Computed values

rhombohedral Ag4Te3S8 (space group R-3m, no. 166) | r²SCAN | interband ε_2 at 3 eV 18 | interband ε_2 at 5 eV 6.5
tetragonal ZnRh4Ti5 (space group P4/mmm, no. 123) | r²SCAN | interband ε_2 at 0.5 eV 77 | interband ε_2 at 0.75 eV 40 | interband ε_2 at 1 eV 25 | interband ε_2 at 1.25 eV 23 | interband ε_2 at 1.5 eV 21 | interband ε_2 at 2 eV 14